DFT results

formula & symmetry & functional & remark & direct optical absorption onset E$_{onset}$ at 1 μm⁻¹ [eV] & calculated E$_{onset}$ − E$_{g}$ [eV] & direct optical absorption onset E$_{onset}$ at 10 μm⁻¹ [eV] & direct absorption coefficient at 589 nm [per μm] & ideal PCE at 0.5 μm absorber thickness (direct transitions only) [%] \\
\hline
Br$_{12}$Pb$_{5}$Sr & C2/m & r2SCAN+rVV10 shifted to the HSE06 gap & - & 3.93 & 0.53 & 4.41 & 0.00 & 0.5 \\
C$_{16}$H$_{11}$NOS & Cc & r2SCAN+rVV10 shifted to the HSE06 gap & - & 3.20 & 0.05 & 3.82 & 0.00 & 2.5 \\
lecontite (NH$_{4}$NaSO$_{4}$·2H$_{2}$O) & - & r2SCAN+rVV10 shifted to the HSE06 gap & - & 8.00 & 0.97 & 9.05 & 0.00 & 0.0 \\
BrCl$_{2}$RbSn & P2$_{1}$/m & r2SCAN+rVV10 shifted to the HSE06 gap & - & 3.61 & 0.07 & 3.68 & 0.00 & 0.9 \\
Cs2Sn(NH2)6 & P-3 & r2SCAN+rVV10 shifted to the HSE06 gap & - & 4.63 & 0.39 & 5.85 & 0.00 & 0.0 \\
Cl$_{2}$H$_{12}$Sr$_{7}$ & P-6 & r2SCAN shifted to the HSE06 gap & - & 5.02 & 0.06 & 5.25 & 0.00 & 0.0 \\
BiCl$_{6}$KTl$_{2}$ & R3 & r2SCAN+rVV10 shifted to the HSE06 gap & - & 4.60 & 0.12 & 4.96 & 0.00 & 0.0 \\
MnSeO$_{4}$·5H$_{2}$O & P-1 & r2SCAN+U+rVV10 shifted to the HSE06 gap & - & 4.92 & 0.86 & 7.26 & 0.00 & 0.0 \\
La2ZnPtO6 & R-3 & r2SCAN shifted to the HSE06 gap & - & 3.93 & 0.47 & 4.18 & 0.00 & 0.2 \\
FrK(ClO4)2 & R-3m & r2SCAN shifted to the HSE06 gap & - & 8.86 & 1.19 & 9.08 & 0.00 & 0.0 \\
AlF$_{6}$InSr & P312 & r2SCAN shifted to the HSE06 gap & - & 5.19 & 0.14 & 5.24 & 0.00 & 0.0 \\
CsF$_{5}$OTiZn & Imma & r2SCAN shifted to the HSE06 gap & - & 4.93 & 0.00 & 5.03 & 0.00 & 0.0 \\
Cl$_{4}$La$_{3}$NpO$_{4}$ & P4mm & r2SCAN shifted to the HSE06 gap & - & 2.95 & 0.25 & 6.98 & 0.00 & 4.0 \\
NiO$_{2}$Rb$_{2}$ & I4/mmm & r2SCAN+U shifted to the HSE06 gap & - & 4.52 & 0.41 & 4.93 & 0.00 & 0.0 \\
NdO$_{3}$V & P-1 & r2SCAN+U shifted to the HSE06 gap & 4f levels left out & 2.87 & 0.09 & 2.98 & 0.00 & 5.1 \\
CdNa$_{2}$O$_{6}$Si$_{2}$ & Pmn2$_{1}$ & r2SCAN shifted to the HSE06 gap & - & 5.46 & 0.66 & 6.37 & 0.00 & 0.0 \\